Calculated properties

According to r²SCAN+rVV10, monoclinic InSb3Te6 (space group No. 11) has a volume of 33.4 Å³/atom.